DFT results

Within PET-OMat-S (machine-learned potential), Pt4Au3 in R3m is found to have a lowest optical phonon at the zone centre (negative if imaginary) of 18.27 cm⁻¹. Within MACE-MPA-0 (machine-learned potential), Ca2BiNbO6 in P4/mmm is found to have a lowest optical phonon at the zone centre (negative if imaginary) of -231.9 cm⁻¹. Within r²SCAN, cesium hexafluorostannate in Fm-3m is found to have a lowest optical phonon at the zone centre (negative if imaginary) of 53.57 cm⁻¹, a mean electronic relative permittivity of 2.038, a long-wavelength refractive index (mean over directions) of 1.427 and a birefringence (extraordinary less ordinary index) of 0.000. barium sulfide in P6_3/mmc was studied in GGA-PBE, where its lowest optical phonon at the zone centre (negative if imaginary) equals 46.54 cm⁻¹. lutetium tantalate in Pc was studied in MACE-MPA-0 (machine-learned potential), where its lowest optical phonon at the zone centre (negative if imaginary) equals 94.25 cm⁻¹. Within GGA-PBEsol, GeSi3C4 in P3m1 (+0.75% biaxial strain parallel to (0001)) is found to have a lowest optical phonon at the zone centre (negative if imaginary) of 147.2 cm⁻¹ and a mean electronic relative permittivity of 7.438. Within revPBE, FePI in Pmn2_1 is found to have a lowest optical phonon at the zone centre (negative if imaginary) of 98.65 cm⁻¹. CsTlTiCl6 in P3m1 was studied in PET-MAD-S 1.6 (machine-learned potential), where its lowest optical phonon at the zone centre (negative if imaginary) equals 28.19 cm⁻¹. Within PBE+D3(BJ), WMoS2Se2 in Pm (+1.5% [100] uniaxial strain) is found to have a lowest optical phonon at the zone centre (negative if imaginary) of 120.2 cm⁻¹, a mean electronic relative permittivity of 13.39 and a long-wavelength refractive index (mean over directions) of 3.659. KNi2Se2 in I4/mmm (+1% biaxial strain parallel to (001)) was studied in PET-MAD-S 1.6 (machine-learned potential), where its lowest optical phonon at the zone centre (negative if imaginary) equals -43.91 cm⁻¹. B1 calcium telluride (+2% [001] uniaxial strain) was studied in PET-MAD-S 1.6 (machine-learned potential), where its lowest optical phonon at the zone centre (negative if imaginary) equals 133.1 cm⁻¹. In experiments on ZrO2 (tetragonal, P42/nmc), the refractive index is 2.05 (film, visible region, approximate). In experiments on unstrained ZrO2 (tetragonal, P42/nmc), the electronic permittivity is 4.9 (orientation average). t-zirconium dioxide ((110) biaxial strain, ε∥ = +1.5%, ε⊥ = 0) was studied in GGA-PBE, where its lowest optical phonon at the zone centre (negative if imaginary) equals 35.80 cm⁻¹, its mean electronic relative permittivity equals 5.455 and its long-wavelength refractive index (mean over directions) equals 2.336. Within SevenNet-0 (machine-learned potential), TiAgAl2 in P4/mmm (at 6 GPa) is found to have a lowest optical phonon at the zone centre (negative if imaginary) of 112.5 cm⁻¹. ScBN2 in P3m1 was studied in GGA-PBE (remark: doubtful), where its lowest optical phonon at the zone centre (negative if imaginary) equals 30.30 cm⁻¹. SiGe in Pmma (+2.4% [001] uniaxial strain) was studied in PET-MAD-S 1.6 (machine-learned potential), where its lowest optical phonon at the zone centre (negative if imaginary) equals 114.6 cm⁻¹. CuPt-ordered InGaP2 in R3m (+1.5% biaxial strain parallel to (0001)) was studied in MACE-MPA-0+D3(BJ) (machine-learned potential), where its lowest optical phonon at the zone centre (negative if imaginary) equals 66.72 cm⁻¹. Within MACE-MPA-0 (machine-learned potential), Ga4PAsSb2 in Cm is found to have a lowest optical phonon at the zone centre (negative if imaginary) of 50.29 cm⁻¹. IrCoSi2 in P21 was studied in PET-OMat-S (machine-learned potential), where its lowest optical phonon at the zone centre (negative if imaginary) equals 87.37 cm⁻¹. Cu3TeS3Cl in R3m (+3% biaxial strain parallel to (0001)) was studied in GGA-PBEsol, where its lowest optical phonon at the zone centre (negative if imaginary) equals 61.50 cm⁻¹. ZrSi6C7 in I-4m2 was studied in PET-OMat-S (machine-learned potential), where its lowest optical phonon at the zone centre (negative if imaginary) equals 83.48 cm⁻¹. In experiments on unstrained HfS2 (CdI2 type, P-3m1), the electronic permittivity is 5.3 (in the basal plane, 298 K, infrared reflectance). In experiments on unstrained HfS2 (P-3m1), the refractive index is 2.49. Within PBE+D3(BJ), CdI2-type hafnium disulfide ((0001) biaxial strain, ε∥ = +2.4%, ε⊥ = 0) is found to have a lowest optical phonon at the zone centre (negative if imaginary) of 144.1 cm⁻¹, a mean electronic relative permittivity of 8.325 and a long-wavelength refractive index (mean over directions) of 2.885. Within GGA-PBEsol, K2Ag2SeTe in P4mm (+1% biaxial strain parallel to (001)) is found to have a lowest optical phonon at the zone centre (negative if imaginary) of 17.47 cm⁻¹. Within PET-OMAD-S (machine-learned potential), PbZr3O4F6 in Fm-3m is found to have a lowest optical phonon at the zone centre (negative if imaginary) of 53.56 cm⁻¹. LaPbAlZrO6 in F-43m was studied in MACE-MPA-0 (machine-learned potential), where its lowest optical phonon at the zone centre (negative if imaginary) equals -186.0 cm⁻¹. Within r²SCAN, Hg2Zn2Se2TeS in P3m1 is found to have a lowest optical phonon at the zone centre (negative if imaginary) of 20.06 cm⁻¹. Co4GeSi3 in R3 (at 4.5 GPa) was studied in PET-OMAD-S (machine-learned potential), where its lowest optical phonon at the zone centre (negative if imaginary) equals 183.0 cm⁻¹. Within r²SCAN, NaCuS in P4/nmm is found to have a lowest optical phonon at the zone centre (negative if imaginary) of 83.06 cm⁻¹. TiSi in Cmmm (-2.4% uniaxial strain along [001]) was studied in PBE+rVV10L, where its lowest optical phonon at the zone centre (negative if imaginary) equals 137.1 cm⁻¹. AlBP2 in P-4m2 was studied in revPBE, where its lowest optical phonon at the zone centre (negative if imaginary) equals 192.0 cm⁻¹. CoNiAl in P3m1 was studied in PET-OMat-S (machine-learned potential), where its lowest optical phonon at the zone centre (negative if imaginary) equals 127.3 cm⁻¹. Within GFN1-xTB (tight binding), In2Ga3N5 in R3m is found to have a lowest optical phonon at the zone centre (negative if imaginary) of 48.34 cm⁻¹. Within GGA-PBE, Cd2AsCl in P3m1 (-3.6% biaxial strain in the (0001) plane, other dimensions held) is found to have a lowest optical phonon at the zone centre (negative if imaginary) of 24.08 cm⁻¹.